First-principles data

| Crystal | Space group | System | Functional | ΔE vs. the undeformed cell [meV atom⁻¹] | Average in-plane stress (tensile positive) [GPa] |
|---|---|---|---|---|---|
| Ti3C2Ge | P63/mmc | +0.8% biaxial strain in the (0001) plane | SevenNet-l3i5 (machine-learned potential) | 1.757 | 2.781 |